hexagonal Re in P6_3/mmc, Pt_Re at the (0001) I2 stacking fault by PBEsol on r2SCAN geometries (remark: not checked against measurements) -> segregation energy (on the site nearest the fault plane, negative if bound) 0.282 eV, segregation energy (on the lowest site near the fault, negative if bound) 0.014 eV
cubic Pt in Fm-3m, Ni substituting for Pt at the unstable stacking fault for 1/6[11-2] slip on (111) by r²SCAN (remark: not checked against measurements; this method probably overstates the magnetism) -> segregation energy (on the site nearest the fault plane, negative if bound) 0.072 eV, segregation energy (on the lowest site near the fault, negative if bound) -0.032 eV, change in the fault energy per 1% of sites (estimated for a dilute random solution) -2.5 mJ/m²
Mo in Im-3m, Cr on Mo's site at the top of the slip by 1/2[11-1] on (112) by r²SCAN (remark: not checked against measurements; the guest's magnetic state differs between sites) -> segregation energy (on the site nearest the fault plane, negative if bound) -0.175 eV
hexagonal Si in P6_3/mmc, N-on-Si substitutional defect at the (0001)-plane I3 (T2) SF, charge +1 by PBEsol on rescaled r2SCAN geometries (VASP) (remark: not checked against measurements) -> segregation energy (on the site nearest the fault plane, negative if bound) -0.029 eV, segregation energy (on the site near the fault that is lowest in r2SCAN, but not in this method, negative if bound) -0.016 eV
cubic ZrN in Fm-3m, O substituting for N at the cation-centred (111) coherent twin boundary by RPBE on r2SCAN geometries (remark: not checked against measurements; the reference site may not be converged) -> segregation energy (on the site nearest the fault plane, negative if bound) -0.022 eV
cubic GaP in F-43m, substitutional C on the P sublattice at an anti-phase boundary on (110), after sliding sideways from the ideal structure, charge -1 by PBEsol on rescaled r2SCAN geometries (VASP) (remark: not checked against measurements; the reference site may not be converged) -> segregation energy (on the site nearest the fault plane, negative if bound) -0.090 eV, segregation energy (on the site near the fault that is lowest in r2SCAN, but not in this method, negative if bound) -0.077 eV
cubic InP in F-43m, substitutional Fe solute on the In site at a coherent (111) twin boundary, a rotation twin, charge 0 by r2SCAN (VASP) (remark: not checked against measurements) -> segregation energy (on the site nearest the fault plane, negative if bound) -0.004 eV
cubic GaAs in F-43m, N_As at the ESF on the (111) plane, charge 0 by PBEsol on rescaled r2SCAN geometries (VASP) (remark: not checked against measurements) -> segregation energy (on the site nearest the fault plane, negative if bound) 0.018 eV, segregation energy (on the site near the fault that is lowest in r2SCAN, but not in this method, negative if bound) 0.010 eV
cubic AlSb in F-43m, Li in an interstitial site at the intrinsic (111) stacking fault, charge +1 by PBEsol on rescaled r2SCAN geometries (VASP) (remark: not checked against measurements; uncertain by about 0.005 eV from the potential step across the fault) -> segregation energy (on the lowest site in the fault, negative if bound, from the side of the polar fault on which the guest's energy is lower) -0.048 eV
hexagonal Ti in P6_3/mmc, Os substituting for Ti at the unstable stacking fault for 1/3[-12-10] slip on (10-10) by r²SCAN (remark: not checked against measurements; a lower structure may be missing; this method probably overstates the magnetism) -> segregation energy (on the site nearest the fault plane, negative if bound) -0.453 eV, segregation energy (on the lowest site near the fault, negative if bound) -0.706 eV
Si/Ti-terminated C54-TiSi2(131) with one Ti atom at 2.8 Å depth replaced by Br, axes a < b < c, Br relaxes off the site by RPBE on rescaled rev-vdW-DF2 geometries (remark: the same calculation in rev-vdW-DF2 missed its lab check on pure metals; a host atom moved far off its site; metastable, as a structure with a displaced host atom lies over 1 eV lower; reference state: a host atom moved far off its site; reference state: metastable, as a structure with a displaced host atom lies lower) -> segregation energy (from the like site 4.6 Å deep, negative if this site is favored) -0.17 eV
cubic NiAl in Pm-3m, substitutional Mn on the Al sublattice at an anti-phase boundary on (112), with a shift of 1/2[11-1] by PBEsol on r2SCAN geometries (remark: not checked against measurements) -> segregation energy (on the site nearest the fault plane, negative if bound) -0.244 eV
cubic Ge in Fd-3m, interstitial cobalt at a coherent (111) twin boundary, charge +1 by PBEsol on r2SCAN geometries (remark: not checked against measurements; this method finds another magnetic state) -> segregation energy (on the lowest site in the fault, negative if bound) -0.313 eV
Hf_Sc defect in the topmost plane of the Sc-terminated (010) surface of ScSi, axes c < a < b by BEEF-vdW on rescaled rev-vdW-DF2 geometries (remark: the same calculation in rev-vdW-DF2 missed its lab check on pure metals; run without spin, though it may be magnetic; reference state: run without spin, though it may be magnetic) -> segregation energy (from the like site 4.8 Å deep, negative if this site is favored) 0.78 eV
cubic C in Fd-3m, C-site N at the (111) ISF, charge 0, with its carrier, as in a heavily doped crystal by HSE06 on r2SCAN geometries (remark: not checked against measurements) -> segregation energy (on the site nearest the fault plane, negative if bound) -0.216 eV